Computed values

Calculations on Rb3AlP2 (space group Ibam) with r²SCAN+rVV10 yield an energy separation between the two highest valence bands of 0.35 eV.